First-principles data

At the r2SCAN+rVV10 level, the ligand transfer F* + SiCl2(CH3)2 → Cl* + SiFCl(CH3)2, which hands Cl to a top Ca atom (originally bonded to 7 F) on (111)-oriented CaF2 surface (surface unit cell of 1.52 nm²) shows a new chlorine–calcium bond length in the product of 2.81 Å.